Computed values

formula, symmetry, case, method, remark, shortest Cd–Se bond length at peak stress among bonds present in the unstrained crystal [angstrom], maximum Cd–Se bond length at peak stress (bonds as defined in the unstrained crystal) [angstrom]
CdSe, No. 216, "in tension along [100], other stresses relaxed", r2SCAN, past the first instability in r2SCAN, 2.94, 2.94